Calculated properties

Within DFT-PBEsol, FePdSn2Pb2 in #5 is found to have an energy of formation of 0.0 eV per atom.

HfWN2 in #187 was studied in DFT-PBEsol, where its energy of formation equals -1.1 eV per atom.